First-principles data

At the DFT (r2SCAN) level, VAs4 (C2/c) shows an average nearest-neighbor distance around V (CN = 6) of 2.486 Å.

According to DFT (r2SCAN), NbV3O8 (Pm) has an average nearest-neighbor distance around V (CN = 6) of 1.971 Å and an average nearest-neighbor distance around Nb (CN = 6) of 1.982 Å.

At the r2SCAN+D3(BJ) level, NbVMo2Se6Te2 (Imm2) shows an average nearest-neighbor distance around V (CN = 6) of 2.530 Å.